DFT results

We ran DD-r2SCANH on Sr2SnS3 (No. 15) and found that its calculated band-gap energy is 3.08 eV.
We ran r2SCAN+D3(BJ) on Ta2O5 (tantalum(V) oxide) (No. 12) and found that its modulus of rigidity (Hill average) is 61.67 GPa, its VRH-averaged elastic modulus E is 169.5 GPa, its Voigt-Reuss-Hill Poisson ratio ν_VRH is 0.375, its polycrystalline P-wave velocity is 6.367 km s⁻¹, its v_t (polycrystal) is 2.850 km s⁻¹ and its Debye characteristic temperature from elastic data is 399.0 K. Experiment gives Ta2O5 (phase not stated) a shear modulus of 58 GPa (effective C44 of textured sputtered film, surface acoustic waves), a Young's modulus of 116 GPa (film, ion-beam sputtered, 150 nm on fused silica, nanoindentation continuous stiffness), a Poisson's ratio of 0.29 (film), a longitudinal speed of sound of 4.8 km/s (textured sputtered film, surface acoustic waves) and a transverse speed of sound of 2.6 km/s (textured polycrystalline sputtered film).